Simulation summary

Calculations on an O atom (bonded to 4 In; 3.14 Å from the defect) at interstitial H (charge +1; as a hydroxyl; nearest metals In at 2.6 Å, In at 2.7 Å, In at 2.8 Å, In at 2.9 Å and In at 2.9 Å) in non-crystalline In2O3 with LAK on r2SCAN geometries (remark: such values missed their lab check; a learned potential made the glass) yield a nuclear quadrupole coupling constant C_Q of ¹⁷O of 1.21 MHz.
With harmonic transition-state theory on r2SCAN+rVV10//rev-vdW-DF2, we obtain for the reaction ScI3* + Al* → ScI2* + AlI* on Al/Sc-terminated Al3Sc(111) precovered with 16.4 Al per nm² (in-plane cell area 1.16 nm²) (remark: the same calculation in rev-vdW-DF2 missed its lab check on clean surfaces' barriers; the surface itself rearranges; the layer rearranges into a lower form than its reference; an adsorbed state may be short-lived; a lower minimum lies just before the saddle; may be too fast, as any rise to the separated fragments isn't counted) a log10 of the forward reaction rate per site in s⁻¹ at unit coverages and 200 °C of 6.6, a log10 of the forward reaction rate per site in s⁻¹ at unit coverages and 300 °C of 7.6 and a log10 of the forward reaction rate per site in s⁻¹ at unit coverages and 400 °C of 8.3.
Calculations on the reactant complex of the gas-phase oxidative addition IrCp + CH3CH2I → Ir(C2H5)CpI (spin multiplicity 3) with ωB97X-D3(BJ) yield a distance between the C and I atoms whose bond is broken in the reaction of 2.14 angstrom, a Mayer bond order for the carbon–iodine bond that undergoes cleavage in the reaction of 0.97, a d(Ir–C) for the bond formed by the reaction of 3.73 angstrom, a Mayer bond order of the Ir–C bond formed in the reaction of 0.03, a d(Ir–I) for the bond formed by the reaction of 2.54 angstrom and a Mayer bond order of the Ir–I bond formed in the reaction of 0.73.
Calculations on a C atom (in C10H9Co2O4; bonded to O and Co, and to Ir of the surface; one of 2 alike) of reacted dicobalt hexacarbonyl tert-butylacetylene (split into C10H9Co2O4 (on Ir), 2 × CO (on Ir) and H (on Ir)) on bare Ir(111) (coverage 0.63 per nm²) with r2SCAN on r2SCAN+rVV10 geometries (remark: other products may be lower) yield an atoms-in-molecules (AIM) charge on C in the ground state of 0.86 e, a q_Bader(C) with the core hole (hole charge included) of 0.18 e and an adsorbate Bader electron gain in the core-hole state (overstates charge transfer) of 1.04.
Calculations on a Cl atom (bonded to Al; accepting an H bond from O; one of 2 alike) of intact adsorbed AlCl3 on α-quartz SiO2(10-10) with 7.6 vicinal ≡Si-OH per nm² (coverage 0.76 × 10¹⁴ cm⁻²) with r2SCAN+rVV10 yield a bond length d(Cl-Al) of 2.13 angstrom, an acceptor···H separation in the H bond accepted from O–H of 2.23 angstrom and a height relative to the topmost heavy atom of the surface before adsorption of 2.4 angstrom.
Calculations on a surface Mo atom (bonded to O and 10 Mo, and to O of the adsorbate; 1.1 Å below the adsorbate-free surface's top heavy atom) beside reacted 2,2,6,6-tetramethyl-3,5-heptanedione (enol) (split into C11H19O2 (on Mo) and H (on O)) on Mo(110)-(2×1)-O (θ = 1/2, 3-fold hollow sites) (coverage 0.55 × 10¹⁴ cm⁻²) with r2SCAN+rVV10 (remark: other products may be lower) yield a bond length d(Mo-O) of 2.09 angstrom, a min. Mo-Mo bond distance of 2.58 angstrom, a maximum bond distance r_max(Mo–Mo) of 3.20 angstrom and a d(Mo–O_ads) of 2.27 angstrom.
Calculations on the Co_Hf defect in hafnium zirconate (space group Pc, no. 7) (polar orthorhombic phase, Hf and Zr in alternate (001) planes, charge -2, spin 3/2, about C1 symmetry, nucleus: Co with 6 O at 2.08 to 2.28 Å, part of the defect and with the most spin) with hybrid DFT (HSE06) yield a spin density integrated over the atom's Voronoi cell of 2.771 electrons, a local s-channel spin population (PAW-sphere projection) of 0.009 electrons, a local p-channel spin population (PAW-sphere projection) of 0.012 electrons and a d-projected spin magnetization within the atom's PAW sphere of 2.736 electrons.
With DD-r2SCAN, we obtain for the (H_i + Mg_Hf) complex in monoclinic hafnium dioxide (space group P21/c, no. 14) (spin-polarized, total moment 0 μB at charge state +1 and 1 μB at charge state 0) (remark: one charge is never the lowest (negative U); one vibration describes it poorly; from an extrapolated curve; such barriers missed their lab check, and real ones can be far lower) a Marcus activation energy for electron capture by the defect in charge state +1 of 0.07 eV.
Calculations on H2 adsorbed on a PtSi(011) slab (axes b < a < c), Si-terminated and precovered with 15.8 Si per nm² (in-plane cell area 1.58 nm²) with rev-vdW-DF2 (remark: the search may have missed a lower arrangement of the layer) yield an adsorbate H–H bond length of 0.75 angstrom.
Calculations on an O vacancy near the SiO2 interface on the polar faces of 4H-SiC (model 3) (interface 2, 4H-SiC (000-1) (C face)/amorphous SiO2, d = 5.2 Å into the SiO2, site bonded to 2 Si atoms) with DFT (r2SCAN) (remark: one site in one model; shallow levels aren't counted) yield a q(EF = E_VBM), 4H-SiC of 2 e and a q at EF = E_CBM (4H-SiC) of 0.00 e.
With DFT (r2SCAN), we obtain for interstitial H in amorphous In-Hf oxide (In:Hf = 5:1) (155-atom sample no. 3, Fermi level at the conduction band minimum, against ½H2) (remark: a learned potential made the glass; not checked against measurements; includes a lasting rearrangement of the glass) a defect formation energy at the lowest-energy site (q = -1, OH beside two trapped electrons) of 0.78 eV.
With ωB97M-V//ωB97X-D3(BJ), we obtain for the reactant complex of the gas-phase ligand exchange ScHBr2 + BH3 → ScH2Br + BH2Br (singlet) (remark: not checked against measurements) a 298 K enthalpy referenced to the isolated reactants of -231.7 kJ mol⁻¹.
Calculations on a Zn atom (bonded to 4 O at 1.93 to 1.99 Å) in amorphous In-Zn oxide (In:Zn = 5:1) (defect-free, quenched sample 3) with HSE06 on r2SCAN geometries (remark: such values missed their lab check; a learned potential made the glass) yield a QCC C_Q for Zn-67 of 19.2 MHz.
Calculations on the band of the rock of CH3 bonded to Si (the highest in wavenumber of 3 such; 2 modes per cell) at the reacting site before the step O-H* + O-SiMe2(NMe2)* → (O)2SiMe2* + HNMe2 (earlier: SiMe2(NMe2)2 binds at O-H and loses NMe2 as HNMe2) on a-InGaZnO4 with 6.9 surface OH sites per nm² (in-plane cell area of 1.2 nm²) with rev-vdW-DF2 (remark: not checked against measurements; one small patch, and a learned potential made the glass) yield an out-of-plane IR intensity per cell of 0.4 km/mol.
With ωB97M-V//ωB97X-D3(BJ), we obtain for the reactant-side complex along the gas-phase abstraction path from Ta(CH3)3Cl2 + GeH3 to Ta(CH3)3Cl + GeH3Cl (spin-1/2 state) (remark: not checked against measurements; strong spin-orbit coupling is left out) a 298 K enthalpy referenced to the isolated reactants of -5.1 kJ mol⁻¹.
Calculations on an O atom (of a hydroxyl; neighbours Ga at 2.21 Å (which has 5 O), In at 2.22 Å (5 O), In at 2.32 Å (5 O); H at 0.979 Å; 0.98 Å from the defect) at an O vacancy holding two H (charge +2; as one H on metal and a hydroxyl; the missing O was bonded to 3 In; nearest metals In at 2.1 Å, In at 2.1 Å, In at 2.2 Å, In at 3.0 Å and In at 3.5 Å) in a-In–Ga–Zn–O with cation ratio In:Ga:Zn = 4:1:1 with LAK on r2SCAN geometries (remark: such values missed their lab check; a learned potential made the glass; the structure isn't a minimum in HSE06) yield a nuclear quadrupole coupling constant C_Q of ¹⁷O of -5.68 MHz and an EFG asymmetry parameter η of 0.53.
With LAK on r2SCAN geometries, we obtain for a Ga atom (neighbours O at 1.84, 1.90, 2.04 and 2.18 Å; H at 1.55 Å; nearest metal Ga at 2.85 Å; 1.55 Å from the defect) at an O vacancy holding one H (charge -1; as H on metal; the missing O was bonded to 3 Ga; nearest metals Ga at 1.7 Å, Ga at 1.8 Å, Ga at 2.2 Å, Zn at 2.9 Å and Ga at 3.1 Å) in amorphous Ga-Zn oxide (Ga:Zn = 2:1) (remark: such values missed their lab check; a learned potential made the glass; metals trap two of the electrons) a ⁷¹Ga NMR quadrupolar coupling parameter C_Q of 25.7 MHz and an EFG asymmetry parameter η of 0.46.
Calculations on an O atom (bonded to 1 In and 2 Zn; to 1 In and 3 Zn without the defect; 2.70 Å from the defect) at interstitial H (charge -1; as H on metal; nearest metals Zn at 1.6 Å, Zn at 1.7 Å, Zn at 2.8 Å, Zn at 2.8 Å and Ga at 3.0 Å) in a-In–Ga–Zn–O with cation ratio In:Ga:Zn = 2:1:3 with DFT (r2SCAN) (remark: such values missed their lab check; a learned potential made the glass; usually not the lowest form at this charge) yield a nuclear quadrupole coupling constant C_Q of ¹⁷O of 3.94 MHz and an EFG asymmetry parameter η of 0.22.
Calculations on a Zn atom (bonded to 4 O; 3.76 Å from the defect) at an O vacancy holding two H (charge 0; as two H on metals; the missing O was bonded to 1 Ga and 3 Zn; nearest metals Ga at 1.6 Å, Zn at 2.1 Å, Zn at 2.2 Å, Zn at 2.7 Å and Zn at 3.4 Å) in amorphous In-Ga-Zn oxide (In:Ga:Zn = 1:3:6) with LAK on r2SCAN geometries (remark: such values missed their lab check; a learned potential made the glass) yield a QCC C_Q for Zn-67 of 14.9 MHz.
Calculations on the reaction Rh(hfac)(a) → Rh(CF3C(O)CC(CF3)O)(a) + H(a) on Rh(100) (hfac: hexafluoroacetylacetonate) with rev-vdW-DF2 (remark: the barrier may be far too high, as the path may not begin at the reactant's lowest pose) yield a C-H bond length in the transition state (breaking bond) of 1.44 angstrom, a ν‡ (magnitude of the imaginary frequency, fixed slab) of 746 cm⁻¹, a Bader charge on the adsorbate in the transition state (net) of -0.83 e and a ZPVE correction to the forward barrier height of -0.17 eV.
Calculations on vacancy-mediated vanadium diffusion on the Nb sublattice in columbium (space group Im-3m, no. 229) (path: the lowest for long-range travel) with DFT (r2SCAN) (remark: an unconfirmed saddle; the same calculation in PBEsol missed its lab check) yield a lowest principal value of the migration dipole tensor, P_saddle − ⟨P_ground⟩ with the ground state averaged over its orientations (positive when it dilates the lattice) of -4.0 eV, a middle eigenvalue of ΔP = P_saddle − ⟨P_ground state⟩, with ⟨ ⟩ the average over orientations (positive for lattice expansion) of 4.7 eV and a largest principal value of the saddle-point elastic dipole tensor relative to the orientationally averaged ground-state dipole tensor (positive for lattice expansion) of 4.7 eV.
With PBEsol on rescaled r2SCAN geometries, we obtain for cleavage through a sheet of Ni on Ti sites in the (100) plane of TiN (space group Fm-3m) (2.79 Ni per nm² or 1 per 4 primitive cells of the plane, neutral cell, cut between atomic planes 2.12 Å apart, with Ti and N outermost on both sides) (remark: not checked against measurements) a change in rigid work of separation per Ni atom relative to the pure crystal of -0.22 eV, a maximum traction under rigid separation (estimated at the r2SCAN peak-traction opening) of 31.7 GPa and a relative change in cohesive strength vs. the pure crystal (estimated at the r2SCAN peak-stress separation) of -5.4 %.
Calculations on an F atom (in F2N; bonded to N; accepting an H bond from O; one of 2 alike) of reacted NF3 (split into F2N (on Ge) and F (on Si)) on Si0.5Ge0.5(100) surface with OH bound to the Si atom and H to the Ge atom of each dimer, on alternating sides of the row (coverage 0.82 × 10¹⁴ cm⁻²) with r2SCAN ΔSCF on r2SCAN+rVV10 geometries (remark: not checked against measurements; one random arrangement of the alloy; other products may be lower; less sure, as electrons probably drifted into a level that the hole pulls down) yield a F 1s binding energy shift relative to F bonded to N in gas-phase NF3 of -4.51 eV and a screening contribution to the F 1s binding energy shift with respect to F bound to N in gaseous NF3 of -2.89 eV.
Calculations on a 6-atom Fe cluster on bare MgO(100) (lowest form found, unreacted with the surface) with HSE06+D3(BJ)//r2SCAN+rVV10 (remark: the same calculation in r2SCAN+rVV10 missed its lab check) yield an energy gain per atom on clustering of isolated adatoms (positive if clustering is favorable) of 0.61 eV and a binding energy per atom relative to free atoms (positive = bound) of 2.05 eV.
Calculations on Os dissolved in niobium disilicide (space group P6222, no. 180) (Δμi ≤ 0 and vacancy E_f ≥ 0 as the only bounds on the rich limits, no limits from other compounds) with PBEsol on r2SCAN geometries (remark: the same calculation in r2SCAN missed its lab check; this route is in doubt) yield an activation energy for Nb-vacancy-mediated diffusion at equilibrium under Nb-rich conditions, referenced to the most stable site of 8.67 eV and an equilibrium Ea for Nb-vacancy-assisted diffusion from the ground-state site, Si-rich of 6.69 eV.
Calculations on B on Ga's site next to Fe on Ga's site in wurtzite GaN (space group P63mc) (net spin 5 μB at charge 0 and 4 μB at charge -1) with DD-r2SCAN (remark: such values missed their lab check) yield a vertical emission energy for radiative electron capture at charge state 0 of 0.21 eV, a vertical defect-to-conduction-band transition energy, initial charge -1 of 1.35 eV, a vertical optical emission energy, defect to valence band, charge -1 before capture of 2.34 eV and a vertical photoionization energy for hole emission from charge state 0 of 3.48 eV.
With RPBE//r2SCAN+rVV10, we obtain for the ligand transfer Cl* + Ga(CH3)3 → CH3* + GaCl(CH3)2, which hands CH3 to a top Cu atom (originally bonded to 3 Cl) on CuCl surface with (110) orientation (surface area of 1.60 nm² per cell) (remark: not checked against measurements; other bonds change too; the whole slab distorted, so it may not be the real surface) a reaction energy from the separated reactants to the adsorbed products, before desorption of 0.63 eV.
Calculations on dissolved Re in Mo3Al (space group Pm-3n) (rich limits set by the pure elements or spontaneous vacancies, ignoring other compounds) with optB86b-vdW on r2SCAN geometries (remark: the same calculation in r2SCAN missed its lab check; this route is in doubt) yield an activation energy for Mo-vacancy-mediated diffusion at equilibrium under Mo-rich conditions, referenced to the most stable site of 6.44 eV and an equilibrium Ea for Mo-vacancy-assisted diffusion from the ground-state site, Al-rich of 6.14 eV.
Calculations on the S_Sb defect in B3 aluminium antimonide (q = +1, no scattering by free electrons or holes) with r2SCAN + T-matrix and Boltzmann transport (remark: this method missed its lab check on dopants that give free carriers; the defect's scattering is probably a little low) yield a lattice thermal conductivity (LTC) with 1 × 10^17 defects/cm^3 at T = 300 K of 62.6 W/m·K, a phonon thermal conductivity at 300 K and a defect density of 1 × 10¹⁸ cm⁻³ of 61.0 W/m·K, a κph (T = 300 K, n_def = 1 × 10¹⁹ cm⁻³) of 51.5 W/m·K, a lattice heat conductivity for 1 × 10²⁰ defects per cubic centimetre at 300 K of 31.0 W/m·K and a phonon thermal conductivity at 300 K and a defect density of 1 × 10²¹ cm⁻³ of 12.7 W/m·K.
With DFT (r2SCAN), we obtain for the recoil ejection of Si from the surface of bare NiSi(010), in the setting Pnma, whose b is the shortest axis (kick along the outward normal to the Si atom, which has 4 Si-Ni and 1 Si-Si bonds to the surface and lies 0.01 Å below the highest atom, 1.13 nm² cell at 0 K) (remark: not checked against measurements) a neutral Si removal energy at frozen geometry of 6.17 eV.
With PBEsol (partly with r2SCAN force constants) + T-matrix and Boltzmann transport, we obtain for C on In's site in zinc-blende InP (space group F-43m) (charge -1, C relaxed off the site, no free-carrier scattering, 1e20 defects/cm³) (remark: the same calculation in r2SCAN missed its lab check on dopants that give free carriers; rough, as its electronic state depends on the k-points; the force constants are rough) a lattice thermal conductivity at 300 K with defect scattering from the mass difference only of 28.8 W/m·K.
With hybrid DFT (HSE06), we obtain for the (N_O + N_O) complex in anatase (titanium(IV) oxide) (charge -1, spin 1/2, about C1 symmetry, nucleus: N with 3 Ti at 1.87 to 1.92 Å, part of the defect, 2.7 Å from the atom with the most spin) (remark: this charge is never the stable one) a local p-channel spin population (PAW-sphere projection) of 0.074 electrons.